Task: estimate the DFT (PBEsol) result for Rb2CdI2Cl2 (I4/mmm).
Answer: enthalpy of formation -1.5 eV per atom

Q: What does PET-OMat-S (machine-learned potential) give for HfZrCN (P4/mmm)?
A: The enthalpy of formation is -1.4 eV per atom.